First-principles data

* cubic lithium calcium iridium hydride LiCaIrH6 (F-43m): MACE-MPA-0 (machine-learned potential) bulk modulus 46 GPa
* triclinic NbSe2Br2 (P-1): SevenNet-l3i5+D3(BJ) (machine-learned potential) (remark: without LO-TO splitting) ω_max(Γ) 338 cm-1